DFT results

With PBEsol, we obtain for NaBiTi2O6 (No. 99) a lattice constant a of 5.403 Å and a lattice constant c of 4.179 Å.